We ran r2SCAN+rVV10 on Ag(NH3)Br (P2_1/m, #11) and found that its C11 is 29.7 GPa, its C12 is 13.8 GPa, its C13 is 19.5 GPa, its C22 is 28.4 GPa, its C23 is 10.9 GPa and its C33 is 32.2 GPa.

We ran DFT-r2SCAN on Li4(OH)3Br (P21/m) and found that its C11 is 48.6 GPa, its C12 is 15.0 GPa, its C13 is 16.8 GPa, its C22 is 35.7 GPa, its C23 is 13.8 GPa and its C33 is 37.9 GPa.

We ran DFT-r2SCAN on Y2ScPt4Ga3 (P-4m2, #115) and found that its C11 is 151 GPa, its C12 is 128 GPa, its C13 is 111 GPa, its C33 is 209 GPa, its C44 is 24.9 GPa and its C66 is 70.6 GPa.

When Tm2O2S (P-3m1, #164) is calculated with DFT-r2SCAN, the C11 is 237 GPa, the C12 is 101 GPa, the C13 is 85.2 GPa, the C33 is 234 GPa, the C44 is 91.1 GPa and the C14 is 7.4 GPa.